Q: What does B2GP-PLYP-D3(BJ)//ωB97X-D3(BJ) give for cleavage of the AlF2–Br bond in gas-phase AlF2Br (remark: not checked against measurements)?
A: The bond dissociation energy at 0 K is 4.22 eV.